{"formula": "low-density amorphous InGaZnO4 (5.24 g/cm³)", "case": "O atom (bonded to 2 In, 1 Ga and 1 Zn; 2.90 Å from the defect) at an O vacancy holding two H (charge 0; as two H on metals; the missing O was bonded to 2 Ga and 2 Zn; nearest metals Ga at 1.8 Å, Zn at 2.1 Å, Ga at 2.7 Å, Zn at 2.7 Å and Zn at 3.6 Å)", "xc": "LAK on r2SCAN geometries", "remark": "such values missed their lab check; a learned potential made the glass; includes a lasting rearrangement of the glass", "quadrupole coupling C_Q of ¹⁷O [MHz]": -2.22}